## V₆AuAl [Pm3̄, No. 200]
r²SCAN results
unscreened plasma energy of the conduction electrons: 2.10 eV
lowest volume plasmon energy Ep: 17.18 eV
−ε1/ε2 at 633 nm: 0.01
solar energy absorption of an opaque layer: 38 %
T_lum (film thickness 10 nm): 16 %
mean interband ε″ (800–2500 nm): 51

## MgIrB₄ [Pbam, No. 55], 193Ir Mössbauer effect
r²SCAN results
Ir isomer shift δ (vs. Ir metal): 0.16 mm/s

## FePuF₆ [P1̄, No. 2]
r²SCAN+U results
μ_Fe: 4.06 μ_B
μ_Pu: -4.35 μ_B

## UCu₄Au [F4̄3m, No. 216]
r²SCAN results
imaginary part of the interband dielectric function at 3 eV: 16
imaginary part of the interband dielectric function at 5 eV: 10

## NiAs-type manganese monoantimonide [P6₃/mmc, No. 194]
r²SCAN results
electron occupation of the 3d subshell per manganese atom: 5.6
EF-referenced center of mass of the occupied Mn 3d partial DOS: -3.39 eV
electron occupation of the 5s subshell per antimony atom: 1.8
EF-referenced center of mass of the occupied Sb 5s partial DOS: -9.72 eV
electron occupation of the 5p subshell per antimony atom: 3.8
EF-referenced center of mass of the occupied Sb 5p partial DOS: -3.24 eV

## C₁₈H₂₀N₄NiO₆ [P1̄, No. 2]
r²SCAN+rVV10 results
shear modulus of elasticity: 8.6 GPa
Young's modulus: 23.2 GPa
Poisson's ratio ν: 0.34
D_calc: 1.73 g/cm^3
inverse volume compressibility: 22.6 GPa
elastic anisotropy (universal index): 3.8

## Sr₂Ni₂Ir [C2/c, No. 15]
r²SCAN results
avg. Bader vol. (Sr): 19.6 Å^3
avg. Bader vol. (Ni): 20.3 Å^3
avg. Bader vol. (Ir): 29.8 Å^3

## Na2PaTaN4 [P2/m]
HSE results
theoretical min. direct gap: 2.59 eV
theoretical SOC-corrected band gap: 1.69 eV
theoretical direct gap Eg,dir with spin-orbit coupling included: 2.61 eV